Computed values

intermetallic Fe3Pt2 in I4/mmm / TM (remark: doubtful: it includes the strain energy of another functional's geometry) / ΔHf: -0.13 eV atom⁻¹
YSc3GeBiTe2 in Pm / PET-MAD-S 1.6 (machine-learned potential) / ΔHf: -1.22 eV atom⁻¹
Ga3PAsSb in Cm / r2SCAN / ΔHf: -0.34 eV atom⁻¹
ordered GeSe0.25Te0.75 in P2/c / r2SCAN / ΔHf: -0.04 eV atom⁻¹